Simulation summary

Within SOGGA, a (11-20)-oriented trigonal Sr6Pt2Au surface (#162) (3.7 Å film) is found to have a workfunction of 2.55 eV.

The (001) surface of FePt3Ga (C2/c) (8.7 Å film) was studied in DFT (PBEsol), where its surface energy σ equals 1.70 J m-2.